| formula | symmetry | case | theory | remark | result |
|---|---|---|---|---|---|
| RbBF$_{4}$(001) surface | Pnma | outermost layer F, subsurface F and Rb | r2SCAN | - | position of filled surface states above the valence band edge 0.19 eV; mean in-plane tensile surface stress 0.2 N/m |
| Tm(SeO$_{3}$)Cl(001) surface | Pnma | outermost layer Cl, subsurface O | r2SCAN | 4f levels left out | position of filled surface states above the valence band edge 0.85 eV; mean in-plane tensile surface stress 0.7 N/m |
| strontium zinc tungsten oxide Sr$_{2}$ZnWO$_{6}$ | I4/m | (100) surface plane, outermost layer O, subsurface O | r2SCAN | - | position of filled surface states above the valence band edge 0.46 eV; mean in-plane tensile surface stress 0.8 N/m |
| Mg$_{2}$GeS$_{4}$(201) surface | Pnma | outermost layer S (out of 3 S), subsurface a half layer of Mg, MgS, 2 S (out of 3 S) and Ge | r2SCAN | - | position of filled surface states above the valence band edge 0.26 eV; mean in-plane tensile surface stress 0.4 N/m |
| CaTiF6 | Fm-3m | (111) surface, ending in half a plane of Ca over 3 F | r2SCAN | - | position of filled surface states above the valence band edge 0.23 eV; mean in-plane tensile surface stress 0.4 N/m |
| magnesium chromium oxide MgCrO$_{4}$ | Cmcm | (112) surface plane, outermost layer O, subsurface O | r2SCAN | - | position of filled surface states above the valence band edge 0.53 eV; mean in-plane tensile surface stress 0.3 N/m |
| KO3 | I4/mcm | (101) surface, ending in O over O and K2O2 | r2SCAN | - | position of filled surface states above the valence band edge 0.49 eV; mean in-plane tensile surface stress 0.1 N/m |
| zinc beryllium selenide ZnBeSe$_{2}$ | Pmc2$_{1}$ | (010) surface plane, outermost layer Se, subsurface Be | r2SCAN | - | position of filled surface states above the valence band edge 0.11 eV; mean in-plane tensile surface stress 0.3 N/m |
| Ca2Ta2O7 | Cmc21 | (110) surface, ending in CaO over O | r2SCAN | - | position of filled surface states above the valence band edge 0.53 eV; mean in-plane tensile surface stress 0.1 N/m |
| PN$_{2}$H(010) surface | P2$_{1}$2$_{1}$2$_{1}$ | outermost layer H, subsurface N and N | r2SCAN | - | position of filled surface states above the valence band edge 1.04 eV; E$_{CBM}$ − E$_{SS}$ (lowest unoccupied surface state) 1.06 eV; mean in-plane tensile surface stress -0.4 N/m |
| vanadium fluoride VF$_{4}$ | P2$_{1}$/c | (20$\bar{1}$) surface plane, outermost layer F, subsurface F, F, V and F | r²SCAN+U+rVV10 | - | position of filled surface states above the valence band edge 1.14 eV; mean in-plane tensile surface stress -0.2 N/m |
| Ba$_{2}$NiTeO$_{6}$(11$\bar{2}$0) surface | R$\bar{3}$m | outermost layer 2 O, subsurface Ba$_{2}$NiTeO$_{2}$ | r²SCAN+U | - | position of filled surface states above the valence band edge 0.41 eV; E$_{CBM}$ − E$_{SS}$ (lowest unoccupied surface state) 0.13 eV; mean in-plane tensile surface stress -0.1 N/m |
| CsTiBr3 | C2/m | (20-1) surface, ending in half a plane of Br over Ti and, on the other side, ending in half a plane of Br over CsBr | r²SCAN+U+rVV10 | - | position of filled surface states above the valence band edge 0.17 eV; mean surface stress (f$_{xx}$ + f$_{yy}$)/2 (tension positive) 0.2 N/m |
| lithium nitride LiN$_{3}$ | C2/m | (100) surface plane, outermost layer N, subsurface LiN | r2SCAN | - | position of filled surface states above the valence band edge 0.11 eV; mean in-plane tensile surface stress 0.0 N/m |
| NiP$_{4}$O$_{11}$(10$\bar{1}$) surface | P2$_{1}$/c | outermost layer a half layer of O, subsurface a half layer of O, PO, P, PO, a half layer of O, 2 O, a half layer of O, 2 O, O, P, Ni, Ni, P, O, 2 O, 2 O, 2 O, 2 O, PO, P, PO, PO, P, PO, 2 O, 2 O, 2 O and 2 O | r²SCAN+U | - | position of filled surface states above the valence band edge 0.72 eV; E$_{CBM}$ − E$_{SS}$ (lowest unoccupied surface state) 1.19 eV; mean in-plane tensile surface stress 0.3 N/m |
| barium calcium fluoride Ba$_{2}$CaF$_{6}$ | Immm | (001) surface plane, outermost layer a half layer of CaF$_{2}$, subsurface 2 F | r2SCAN | - | position of filled surface states above the valence band edge 0.29 eV; mean in-plane tensile surface stress 0.3 N/m |